With rev-vdW-DF2, we obtain for a bilayer of GaSe-type Ga2SSe (S-Ga-Ga-Se from the bottom) on GaSe in AbbA AbbA stacking (anion positions in capital letters, lowest plane first, strained to remove the lattice mismatch) (remark: not checked against measurements; sensitive to the choice of valence shells) an energy difference ΔE from the AbbA BccB stacking order of 68.71 meV per unit cell and a vdW gap d$_{vdW}$ (atomic plane to atomic plane) of 3.811 angstrom.
Calculations on a parallel bilayer of GaSe-type InS midway between AbbA BccB and AbbA CaaC stacking (registry given bottom first, anions in caps) with r2SCAN+rVV10 (remark: not checked against measurements) yield an energy difference ΔE from the AbbA BccB stacking order of 19.38 meV per unit cell and a vdW gap d$_{vdW}$ (atomic plane to atomic plane) of 3.154 angstrom.
Calculations on a bilayer of GaSe-type Ga2SeTe (Te-Ga-Ga-Se from the bottom) on GaSe-type Ga2SeTe (Se-Ga-Ga-Te from the bottom) midway between AbbA BccB and AbbA CaaC stacking (registry given bottom first, anions in caps) with rev-vdW-DF2 (remark: not checked against measurements; sensitive to the choice of valence shells) yield an energy difference ΔE from the AbbA BccB stacking order of 17.57 meV per unit cell and a vdW gap d$_{vdW}$ (atomic plane to atomic plane) of 3.601 angstrom.
Calculations on a bilayer of GaSe-type GaInTe2 (Te-In-Ga-Te from the bottom) on GaSe-type GaInTe2 (Te-Ga-In-Te from the bottom) in AbbA AbbA stacking (registry given bottom first, anions in caps) with HSE06-D3(BJ) on r2SCAN+rVV10 geometries (remark: not checked against measurements; sensitive to the layer spacing, which this method didn't relax) yield an energy difference ΔE from the AbbA BccB stacking order of 158.52 meV per unit cell.
With optB86b-vdW, we obtain for the GaSe/GaSe bilayer at 0° twist with its top layer translated halfway from AbbA BccB to AbbA CaaC registry (under +4% biaxial strain, stacking listed bottom to top, anions in uppercase) (remark: not checked against measurements; sensitive to the choice of valence shells) an energy difference ΔE from the AbbA BccB stacking order of 18.96 meV per unit cell and a vdW gap d$_{vdW}$ (atomic plane to atomic plane) of 3.259 angstrom.